DFT results

clean Cu(111), ordered monolayer of the carboxylic acid C12H22O2 (R-COOH → RCOO* + ½ H2, R = undec-10-enyl), Γ = 3.64 molecules nm⁻², 1/cell; r2SCAN+rVV10 on rev-vdW-DF2 geometries (remark: this kind of calculation missed its lab check; such changes were mostly too negative); ΔWF upon coating -0.72 eV
clean monoclinic WO₃(001), ordered monolayer of the thiol C2H6S (R-SH → RS* + H*, R = ethyl, H* on a surface anion), Γ = 3.69 molecules nm⁻², 2/cell; optB88-vdW on rev-vdW-DF2 geometries (remark: this kind of calculation missed its lab check; such changes were mostly too negative; protons moved, so the layer isn't quite the equation's product); ΔWF upon coating (vacuum-level offset, band bending not included) -1.96 eV
clean TiN(100), ordered monolayer of the carboxylic acid C5H10O2 (R-COOH → RCOO* + ½ H2, R = butyl), Γ = 3.74 molecules nm⁻², 1/cell; rev-vdW-DF2 (remark: this kind of calculation missed its lab check; such changes were mostly too negative); ΔWF upon coating 0.16 eV
clean Ta(110), ordered monolayer of the phosphonic acid C8H19O3P (R-PO(OH)2 → RPO3H* + ½ H2, R = octyl), Γ = 4.35 molecules nm⁻², 1/cell; r2SCAN+rVV10 on rev-vdW-DF2 geometries (remark: this kind of calculation missed its lab check; such changes were mostly too negative); ΔWF upon coating -2.68 eV
(0001)-oriented β-Si₃N₄ functionalized with OH (6.0 nm⁻²) and NH (6.0 nm⁻²), ordered monolayer of the silanetriol C11H26O4Si (O-H* + R-Si(OH)3 → O-Si(OH)2R* + H2O, R = 11-hydroxyundecyl), Γ = 2 molecules nm⁻², 1/cell; BEEF-vdW on rev-vdW-DF2 geometries (remark: this kind of calculation missed its lab check; such changes were mostly too negative; the silanes aren't cross-linked); ΔWF upon coating (vacuum-level offset, band bending not included) -0.78 eV
clean Co(0001), ordered monolayer of the carboxylic acid C9H18O2 (R-COOH → RCOO* + ½ H2, R = octyl), Γ = 5.44 molecules nm⁻², 2/cell; BEEF-vdW on rev-vdW-DF2 geometries (remark: this kind of calculation missed its lab check; such changes were mostly too negative); ΔWF upon coating -1.40 eV
bare anatase TiO2(101), ordered monolayer of the thiol C12H23F3S (R-SH → RS* + H*, R = 12,12,12-trifluorododecyl, H* on a surface anion), 2.58 molecules per nm², 1 per cell; rev-vdW-DF2 (remark: this kind of calculation missed its lab check; such changes were mostly too negative; protons moved, so the layer isn't quite the equation's product); ΔWF upon coating (vacuum-level offset, band bending not included) -0.65 eV
clean alpha-Al₂O₃ (0001), ordered monolayer of the carboxylic acid C13H10O2 (R-COOH → RCOO* + H*, R = biphenyl-4-yl, H* on a surface anion), Γ = 2.56 molecules nm⁻², 1/cell; r2SCAN+rVV10 on rev-vdW-DF2 geometries (remark: this kind of calculation missed its lab check; such changes were mostly too negative); ΔWF upon coating (vacuum-level offset, band bending not included) -1.43 eV
clean GaN(101̄0), ordered monolayer of the thiol C12H26S (R-SH → RS* + H*, R = dodecyl, H* on a surface anion), Γ = 2.43 molecules nm⁻², 2/cell; rev-vdW-DF2 (remark: this kind of calculation missed its lab check; such changes were mostly too negative); ΔWF upon coating (vacuum-level offset, band bending not included) -0.36 eV
bare Au(111), ordered monolayer of the thiol C2H6S (R-SH → RS* + ½ H2, R = ethyl), 3.92 molecules per nm², 2 per cell; rev-vdW-DF2 (remark: this kind of calculation missed its lab check; without the metal adatoms that real thiolates bind; such changes were mostly too negative; without the herringbone reconstruction); ΔWF upon coating -1.40 eV
bare W(110), ordered monolayer of the phosphonic acid C10H6F17O3P (R-PO(OH)2 → RPO3* + H2, R = 1H,1H,2H,2H-perfluorodecyl), 2.36 molecules per nm², 1 per cell; r2SCAN+rVV10 on rev-vdW-DF2 geometries (remark: this kind of calculation missed its lab check; such changes were mostly too negative); ΔWF upon coating -0.75 eV
bare Cu2O(111), ordered monolayer of the amine C10H6F17N (R-NH2 → RNH2*, R = 1H,1H,2H,2H-perfluorodecyl), 2.15 molecules per nm², 2 per cell; rev-vdW-DF2 (remark: this kind of calculation missed its lab check; such changes were mostly too negative; a non-stoichiometric surface may be more stable; includes a rearrangement of the surface); ΔWF upon coating (vacuum-level offset, band bending not included) -1.23 eV
α-cristobalite SiO2(101) with 4.9 single silanols per nm², ordered monolayer of the silanetriol C11H27NO3Si (O-H* + R-Si(OH)3 → O-Si(OH)2R* + H2O, R = 11-aminoundecyl), 2.45 molecules per nm², 1 per cell; optB88-vdW on rev-vdW-DF2 geometries (remark: this kind of calculation missed its lab check; such changes were mostly too negative; the silanes aren't cross-linked); ΔWF upon coating (vacuum-level offset, band bending not included) 0.61 eV
clean Mo(110), ordered monolayer of the thiol C6H5F9S (R-SH → RS* + ½ H2, R = 1H,1H,2H,2H-perfluorohexyl), Γ = 2.38 molecules nm⁻², 1/cell; BEEF-vdW on rev-vdW-DF2 geometries (remark: this kind of calculation missed its lab check; such changes were mostly too negative); ΔWF upon coating -0.66 eV
bare Ir(111), ordered monolayer of the carboxylic acid C19H38O2 (R-COOH → RCOO* + ½ H2, R = octadecyl), 4.49 molecules per nm², 2 per cell; rev-vdW-DF2 (remark: this kind of calculation missed its lab check; such changes were mostly too negative); ΔWF upon coating -2.03 eV
bare Ag(111), ordered monolayer of the thiol C10H5F17S (R-SH → RS* + ½ H2, R = 1H,1H,2H,2H-perfluorodecyl), 2.32 molecules per nm², 1 per cell; rev-vdW-DF2 (remark: this kind of calculation missed its lab check; without the metal adatoms that real thiolates bind; such changes were mostly too negative); ΔWF upon coating 0.27 eV